First-principles data

When RbBiSeTe (R3m) (on the lattice of RbBiSTe) is calculated with DFT-HSE06, the theoretical band gap is 1.8 eV. When Zn2InGa3O8 (R-3m, rhombohedral) is calculated with DSH, the theoretical band gap is 5.1 eV.